Crystal; Symmetry; Case; Functional; Formation enthalpy [eV/atom]
YLuSi₂O₇; C2; -; MACE-MPA-0+D3(BJ) (machine-learned potential); -3.49
TaNiAl₂; I4/mmm; -; PBEsol; -0.10
ZrSSe; -; sheet; LDA; -1.48
CsLuS₂; R3̄m; -; vdW-DF; -2.19